Al₁₀Cu₄Ru (I4/mmm, #139), Cd-on-Al substitution (CdAl) (site 1 of 3), 1/20 substitution / GGA-PBEsol / density of states within about 0.4 eV of the Fermi energy 0.372 states/eV per atom
HfN₄TaZr₂ (P3m1, #156), neutral N-site vacancy (VN) (next to 3 Hf and 3 Zr), 32-atom supercell / HSE / density of states within about 0.4 eV of the Fermi energy 0.264 states/eV per atom
Sc9ZrIn2 (P4/mmm), Hf substituting for Sc (site 2 of 4), 11.1% Hf / mBEEF / density of states within about 0.4 eV of the Fermi energy 1.216 states/eV per atom
Ga₄IrRu₂Sr (R3̄m, #166), neutral antisite Ru on the Sr sublattice (RuSr), 32-atom supercell / HLE17 / density of states within about 0.4 eV of the Fermi energy 0.605 states/eV per atom
In₅LaRu (P4/mmm, #123) / r²SCAN+SOC / density of states within about 0.4 eV of the Fermi energy 0.414 states/eV per atom
ZrS (P4/nmm), N substituting for S, 1 in 16 / r²SCAN / density of states within about 0.4 eV of the Fermi energy 0.490 states/eV per atom
Bi₄La₅Sb (Immm, #71) / vdW-DF-C09 / density of states within about 0.4 eV of the Fermi energy 0.218 states/eV per atom
AlFe₈Nb₂Ta (P3m1, #156) / DFT-LDA / density of states within about 0.4 eV of the Fermi energy 1.273 states/eV per atom / electron spin polarization in an energy window around EF -4.53 % / largest atomic spin magnetic moment 1.418 μB
Co₂Fe₆Ni₃Pd (P2/m, #10) / r²SCAN / density of states within about 0.4 eV of the Fermi energy 0.750 states/eV per atom / electron spin polarization in an energy window around EF -64.41 % / largest atomic spin magnetic moment 2.904 μB
TiCoPdGa (F-43m) / GGA-PBEsol / density of states within about 0.4 eV of the Fermi energy 0.863 states/eV per atom / electron spin polarization in an energy window around EF -6.12 % / largest atomic spin magnetic moment 0.479 μB
Al₄Co₂CuNi (Amm2, #38) / r²SCAN / density of states within about 0.4 eV of the Fermi energy 0.461 states/eV per atom
C₅Hf₃Zr₂ (I4/mmm, #139), neutral Hf-site vacancy (VHf) (site 2 of 2), 50-atom supercell / SG4 / density of states within about 0.4 eV of the Fermi energy 0.240 states/eV per atom
beta-molybdenum digermanide / GGA-PBEsol / density of states within about 0.4 eV of the Fermi energy 0.252 states/eV per atom
HgO₆PdRh₂ (Cmmm, #65), F-on-O substitution (FO) (2-fold site), 1/18 substitution / HSE / density of states within about 0.4 eV of the Fermi energy 0.249 states/eV per atom
Ti5B6 (Cmmm), W substituting for Ti (site 3 of 3), 1 in 20 / r²SCAN+SOC (remark: doubtful: the average over energy may be far from the value at the Fermi level itself, and can even change the other way) / density of states within about 0.4 eV of the Fermi energy 0.393 states/eV per atom
Nb₂PtS₄Se₂ (C2/m, #12) / HSE06+D3(BJ) / density of states within about 0.4 eV of the Fermi energy 0.120 states/eV per atom